Crystal & Symmetry & System & Method & Remark & Result \\
\hline
anatase TiO$_{2}$ co-doped with 2 Y and 1 W on Ti sites per 8 formula units & - & lowest-energy config. found, stress σ = 0, s.g. P1, ideal anatase axes a ≤ b & LDA & not checked against measurements; the anatase cell is partly reconstructed; includes local shifts around the defects & average Ti polar off-centering along a 0.001 angstrom; polar displacement parallel to b averaged over titanium sites 0.143 angstrom; average Ti polar off-centering along c 0.012 angstrom \\
O at the Σ11 (332) symmetric tilt grain boundary about [1$\bar{1}$0] in bcc Mo & - & substitutional at the most compressed Mo site, one solute per 0.93 nm² & r2SCAN & this method missed its lab check; the solute relaxes over 1 Å off that site & segregation energy from interstitial solution in bulk molybdenum (negative when the solute is bound) -1.03 eV \\
cubic ZnSe & F$\bar{4}$3m & ISF lying in the (111) plane, free-hole density of 2×10²⁰ /cm³ & LDA on r2SCAN geometries & not checked against measurements & fault energy per unit area 23.0 mJ/m² \\
densified amorphous SiO2 & - & one NH3 molecule & transition-state theory on r2SCAN on r2SCAN+rVV10 geometries & not checked against measurements; the glass is a bond-switching model; may hold only below about 10^5 Pa; uncertain by an order of magnitude or more; a real film may be far more permeable; in some cells a lower path may be missing, or one of the path's saddles is unconfirmed, so the barrier may be too low & common logarithm of the infinite-dilution permeability in mol m⁻¹ s⁻¹ Pa⁻¹ at T = 25 °C (median of 5 supercells) -39.2 \\
AlN(10$\bar{1}$0) passivated with NH$_{2}$ on Al and H on N, one on each top-layer atom & - & reaction N-H* + Hf(NMe2)4 → N-Hf(NMe2)3* + HNMe2 (first ligand exchange), 0.93 nm² simulation cell & RPBE//r2SCAN+rVV10 & r2SCAN+rVV10 missed its lab check on barriers; a higher saddle may lie on the way; crowded by its periodic images & activation energy from the adsorbed state 1.30 eV; saddle-point energy relative to the separated reactants 2.53 eV; barrier for the back reaction of the adsorbed products 1.04 eV; max(E$_{j}$ − E$_{i}$) over all states i and later states j of the reaction path, including the desorbed state 2.53 eV \\
Ta_Mo in free-standing monolayer 2H-MoS$_{2}$ & - & - & dielectric-dependent range-separated hybrid r2SCAN & such values missed their lab check & E(+1/0) - E$_{VBM}$ 0.14 eV; E$_{CBM}$ - E(+1/0) 2.61 eV; defect level ε(+1/0) with respect to the vacuum level -6.52 eV; E(0/-1) - E$_{VBM}$ 0.97 eV; E$_{CBM}$ - E(0/-1) 1.78 eV; defect level ε(0/-1) with respect to the vacuum level -5.68 eV \\
a Si dangling bond (backed by three C) with N in place of the Si near the interface of SiO2 on the polar faces of 4H-SiC & - & 0.8 Å into the 4H-SiC from interface 1, the Si face, (0001), of 4H-SiC against SiO2 & HSE06 & one site in one model & net spin magnetic moment in charge state -2 0.00 μB; nearest-neighbor distance of the N atom, to C, charge state -2 1.515 angstrom; q$_{IAO}$(N), charge state -2 -0.59 e \\
amorphous In-Ga-Zn-O (In:Ga:Zn = 5:1:6) & - & O atom (bonded to 1 Ga and 3 Zn; 2.75 Å from the defect) at an O vacancy holding one H (charge +1; as H on metal; the missing O was bonded to 1 In, 1 Ga and 1 Zn; nearest metals Ga at 1.8 Å, Zn at 2.0 Å, In at 2.5 Å, Zn at 3.3 Å and In at 3.8 Å) & HSE06 on r2SCAN geometries & such values missed their lab check; a learned potential made the glass & ¹⁷O quadrupole coupling constant (C_Q) -3.49 MHz \\
Ge-doped Ir(100) (one substitutional Ge in the topmost layer) & - & - & rev-vdW-DF2 & the real surface reconstructs, unlike this one & Ge height above the topmost atoms of the clean surface 0.24 angstrom; displacement Δr of Ge from its nominal lattice site 0.24 angstrom; nearest-neighbor Ge–Ir distance 2.77 angstrom; net charge on germanium (Bader partitioning) 0.45 e; Δr$_{max}$ (host atoms) 0.03 angstrom \\
bare Ru(0001) & - & reaction Hf(NEtMe)4 → Hf(NEtMe)3* + NEtMe* (Hf(NEtMe)4 = tetrakis(ethylmethylamido)hafnium) at a full inhibitor layer of butanal (bound by butanal → C4H7O* + ½ H2; 3.8 per nm²), 1.57 nm² cell & rev-vdW-DF2//r2SCAN+rVV10 & not checked against measurements; from a constrained structure, not a true saddle; the inhibitors move aside, over an unknown barrier & E$_{TS}$ − E(separated reactants) 1.99 eV; activation barrier from the adsorbed state 2.67 eV; ΔE$_{TS}$, inhibited minus uninhibited surface, each at its best site 4.30 eV \\
single Sn atom on free-standing monolayer 1H-MoSe$_{2}$ with a V_MoSe3 vacancy complex (one Mo and three neighbouring Se, cut from the upper face) & - & - & HSE06+rVV10 on r2SCAN+rVV10 geometries & the same calculation in r2SCAN+rVV10 missed its lab check; the top is a crossing of two electronic states & E$_{TS}$ − E$_{free}$ atom for penetration through the sheet -3.23 eV; transition-state energy of through-layer migration, adatom on the pristine layer as reference -2.11 eV \\
gas-phase reaction GeCl2(thf) → GeCl2 + THF & - & thf: tetrahydrofuran & ωB97M-V//PBE0-D3(BJ) & not checked against measurements & BDE_298 78.1 kJ mol⁻¹; Gibbs free energy change of the reaction at 298 K and 1 bar 29 kJ mol⁻¹; Gibbs free energy change of the reaction at 500 K and 1 bar -6 kJ mol⁻¹; Gibbs free energy change of the reaction at 700 K and 1 bar -39 kJ mol⁻¹ \\
gaseous RuO2I & - & name: iododioxoruthenium & PBE0-D3(BJ)//ωB97X-D3(BJ) & not checked against measurements; probably a little low, as the bonds to iodine come out too short & vertical electron affinity (VEA) 3.11 eV; anion vertical detachment energy 3.41 eV \\
dissociative electron capture by gaseous TaCl$_{2}$(NH$_{2}$) to give TaCl(NH$_{2}$)⁻ and atomic chlorine & - & - & B2GP-PLYP-D3(BJ)//ωB97X-D3(BJ) & not checked against measurements; a ground state's spin is unsure & thermodynamic threshold energy at 0 K 4.06 eV \\
clean TiN(100) versus amorphous SiO$_{2}$ with a surface OH density of 4.1 per nm² & - & initial uptake of tetrakis(dimethylamido)molybdenum after the inhibitor acetylacetone (enol) (100 Pa; a layer with a one-molecule gap in each cell wherever it stays), precursor partial pressure 10 Pa & transition-state theory on optB88-vdW//r2SCAN+rVV10 (no better than guessing on published processes) & r2SCAN+rVV10 missed its lab check on sticking probabilities; first steps on ideal surfaces, not a film's selectivity; one patch of a glass that a learned potential made; the slab has a lower form; this approach missed its lab check on selectivity; uptake on SiO2 may be too high; uptake on TiN(100) is rough & log10(rate on TiN(100) / rate on SiO$_{2}$) at 150 °C -31.5; log10(rate on TiN(100) / rate on SiO$_{2}$) at 250 °C -27.5; log10(rate on TiN(100) / rate on SiO$_{2}$) at 350 °C -25.4 \\
gas-phase dissociative electron attachment e⁻ + SnMe2(OH)2 → SnMe2(OH) + OH⁻ & - & - & r2SCAN-D4//ωB97X-D3(BJ) & not checked against measurements & thermodynamic threshold energy at 0 K 2.27 eV \\
an antiparallel bilayer of CdI2-type PbCl2 on InSe in AbbA CbA stacking & - & sites lettered from the bottom, anions in capitals, strained to a common lattice & LDA & not checked against measurements & sliding energy relative to the AbbA BaC registry 0.79 meV per unit cell; interlayer distance between facing atomic planes 2.760 angstrom; electrostatic potential step Δφ across the slab (vacuum above minus below) 103.2 mV; frequency of the shearing vibration between rigid layers 15.5 cm^-1; ω$_{LBM}$ (rigid layers) 24.7 cm^-1 \\
InGaZnO$_{4}$ in the amorphous phase & - & In atom (neighbours O at 2.05, 2.15, 2.16, 2.21 and 2.39 Å; nearest metal Zn at 2.93 Å; 2.14 Å from the defect) at an O vacancy (charge +1; the missing O was bonded to 3 In and 1 Ga; nearest metals In at 2.0 Å, In at 2.1 Å, In at 2.4 Å, Ga at 2.4 Å and Ga at 2.9 Å) & LAK on r2SCAN geometries & a learned potential made the glass; this form is never the stable one in HSE06 & integrated s spin density within the atom's PAW sphere 0.010 electrons; p-orbital spin population in the atom's PAW sphere 0.014 electrons; spin-up minus spin-down d occupation in the atom's PAW sphere 0.009 electrons \\
orthorhombic TiSi$_{2}$ & Fddd & freestanding (001) thin film (t = 1.7 nm), thickness of 8 atomic layers, top surface covered by an ordered layer of adsorbed oxygen at 5.1 atoms nm⁻², lattice parameters ordered a < b < c & PBEsol on rescaled r2SCAN geometries & not checked against measurements & oxygen adsorption energy ΔE$_{ads}$ per adatom (referenced to ½ O$_{2}$, negative if favorable, without zero-point correction) -3.60 eV \\
lanthanum-doped ZrO$_{2}$ in the polar Pca2_1 phase, La on 6.25% of cation sites with compensating V_O on 1.56% of O sites & - & (001) layer biaxially strained by +1%, one Zr$_{30}$La$_{2}$O$_{63}$ quasirandom cell, no configurational averaging & r2SCAN+rVV10 & - & effective coordination number of lanthanum 6.6; average bond distance of La to its bonded neighbors 2.403 angstrom; effective coordination number of zirconium 6.5; average bond distance of Zr to its bonded neighbors 2.149 angstrom; effective coordination number of oxygen 3.3; average bond distance of O to its bonded neighbors 2.155 angstrom \\
cubic Au & Fm$\bar{3}$m & Mo substituting for Au at the (111) coherent twin boundary & r2SCAN & - & Q$_{Bader}$(Mo), site nearest the fault plane 1.07 e; shortest interatomic distance from Mo at the site adjacent to the fault plane (closest site) 2.894 angstrom; Q$_{Bader}$(Mo), far from the fault 1.07 e; Mo nearest-neighbour distance far from the fault plane 2.894 angstrom; relaxation volume far from the fault -0.1 Å3 \\
a-Si$_{3}$N$_{4}$ with an areal density of 4.3 per nm² for NH$_{2}$ and 4.3 per nm² for NH & - & trichloro(cyclopentadienyl)hafnium adsorbed on a full inhibitor layer of acetylacetone (enol) (bound by Hacac + NH2* → C5H7O2* + NH3; 3.4 per nm²), less one molecule per cell,, 1.16 nm² supercell, gas pressure 10 Pa & transition-state theory on rev-vdW-DF2//r2SCAN+rVV10 & not checked against measurements; one patch of a glass that a learned potential made; the slab has a lower form; with estimated vibrations & log10(equilibrium coverage) of the molecularly adsorbed species at 250 °C, as a fraction of sites and with reactions neglected -8.0 \\
gaseous InMe(NEt2)⁻ & - & anion of: (diethylamido)(methyl)indium & ωB97M-V//ωB97X-D3(BJ) & - & 2S+1 (ground state) 1 \\
amorphous In-Ga-Zn oxide (In:Ga:Zn = 3:1:2) & - & O atom (bonded to 3 In and 1 Zn; 2.71 Å from the defect) at an O vacancy holding one H (charge +1; as H on metal; the missing O was bonded to 3 In; nearest metals In at 2.0 Å, In at 2.3 Å, In at 2.5 Å, Zn at 3.6 Å and In at 3.7 Å) & r2SCAN & not checked against measurements; a learned potential made the glass; without the cell's charged background, about 0.2 eV higher per unit of positive charge; with the core hole its sign may differ & O 1s binding energy shift in the initial-state approximation, relative to the O mean in the pristine film 0.28 eV; O 1s binding energy shift in the initial-state approximation, relative to the same atom without the defect 0.55 eV \\